Simulation summary

Q: What does PET-OMat-S (machine-learned potential) give for HfVCN in R3m, #160?
A: The energy of formation is -1.04 eV per atom.

Q: What does RPBE give for Ta5CrC6 in Cmmm, #65 (remark: doubtful: it includes the strain energy of another functional's geometry)?
A: The energy of formation is -0.52 eV per atom.

Task: estimate the PET-MAD-S 1.6 (machine-learned potential) result for Cs2GeF6 in Fm-3m, #225.
Answer: energy of formation -3.04 eV per atom

Task: estimate the DFT-PBE result for Li2PdO2 in Immm, #71.
Answer: energy of formation -1.39 eV per atom

Task: estimate the DFT-PBEsol result for cubic BaPbO3 in Pm-3m.
Answer: energy of formation -1.79 eV per atom

Task: estimate the MACE-MPA-0 (machine-learned potential) result for Cu2Ta2P3Cl3 in Amm2, #38.
Answer: energy of formation -0.45 eV per atom

Task: estimate the DFT-PBEsol result for In4GaAlSb6 in P3m1.
Answer: energy of formation -0.06 eV per atom

Q: What does rSCAN give for Cu2HgCl4 in I-42m, #121 (remark: doubtful: it includes the strain energy of another functional's geometry)?
A: The energy of formation is -0.66 eV per atom.

Q: What does PET-OMAD-S (machine-learned potential) give for In4Ga2Sb3As3 in Cm, #8?
A: The energy of formation is -0.13 eV per atom.

Q: What does DFT-PBE give for HfO2 in P42/nmc?
A: The energy of formation is -3.41 eV per atom.
Experimentally, HfO2 (monoclinic, P21/c) has a formation enthalpy of -1117.6 kJ/mol (298 K, combustion calorimetry).

Q: What does MACE-MPA-0 (machine-learned potential) give for Ag3Cu3Sn2 in Pmm2, #25?
A: The energy of formation is 0.06 eV per atom.

Q: What does vdW-DF give for Sr8Sb4OH2 in I4/mmm?
A: The energy of formation is -1.41 eV per atom.

Q: What does MACE-MPA-0+D3(BJ) (machine-learned potential) give for K3Ca2SbO6 in Fddd?
A: The energy of formation is -2.30 eV per atom.

Task: estimate the PBE+U result for Li2ScFeF7 in Imma, #74.
Answer: energy of formation -3.34 eV per atom

Q: What does MS2 give for WSeTe in P-6m2, #187 (remark: doubtful: it includes the strain energy of another functional's geometry)?
A: The energy of formation is -0.31 eV per atom.

Task: estimate the PET-OMAD-S (machine-learned potential) result for TiMoS5 in Pm, #6.
Answer: energy of formation -0.53 eV per atom

Q: What does DFT (r2SCAN) give for ordered NiS0.5Se0.5 in P4mm, #99 (remark: doubtful: it includes the strain energy of another functional's geometry)?
A: The energy of formation is -0.29 eV per atom.

Q: What does MACE-MPA-0 (machine-learned potential) give for VSi4C5 in Imm2, #44?
A: The energy of formation is -0.11 eV per atom.

Q: What does MACE-MPA-0 (machine-learned potential) give for MgPb3 in Pm-3m, #221?
A: The energy of formation is 0.00 eV per atom.

Task: estimate the DFT (LDA) result for CoNi3Ge8 in P4/mmm, #123.
Answer: energy of formation -0.25 eV per atom

Q: What does PET-OMAD-S (machine-learned potential) give for ordered YSc0.5Al0.5N2 in R-3m, #166?
A: The energy of formation is -1.67 eV per atom.

Task: estimate the MACE-MPA-0 (machine-learned potential) result for ordered Ta0.25Nb0.75 in Fm-3m, #225.
Answer: energy of formation 0.00 eV per atom

Q: What does DFT-PBEsol give for rhombohedral B4C?
A: The energy of formation is -0.03 eV per atom.
In the lab, it shows a formation enthalpy of -71.1 kJ/mol (298.15 K).

Task: estimate the DFT-PBEsol result for chalcopyrite CdSnAs2 in I-42d, #122.
Answer: energy of formation -0.09 eV per atom
Experimentally, it has a formation enthalpy of -60.7 kJ/mol.

Q: What does MACE-MPA-0 (machine-learned potential) give for NbZrC2 in P3m1, #156?
A: The energy of formation is -0.26 eV per atom.

Task: estimate the PBE+D3 result for Zn4SeTe3 in I-42m (remark: doubtful: it includes the strain energy of another functional's geometry).
Answer: energy of formation -0.48 eV per atom

Task: estimate the DFT-PBE result for Sr2CdReO6 in Fm-3m, #225.
Answer: energy of formation -2.00 eV per atom

Task: estimate the DFT (r2SCAN) result for ordered In0.6Al0.4N in Imm2, #44.
Answer: energy of formation -0.65 eV per atom

Task: estimate the DFT-PBE result for TiCoGeSi3 in C2.
Answer: energy of formation -0.18 eV per atom

Task: estimate the vdW-DF-cx result for ordered Mg0.6Zn0.4O in R-3m, #166.
Answer: energy of formation -2.38 eV per atom

Q: What does DFT (LDA) give for MgCd2Mn3Te6 in P4/mmm, #123 (remark: doubtful: it includes the strain energy of another functional's geometry)?
A: The energy of formation is -0.03 eV per atom.

Task: estimate the DFT-PBEsol result for Li4AuCuSb2 in R3m, #160.
Answer: energy of formation -0.49 eV per atom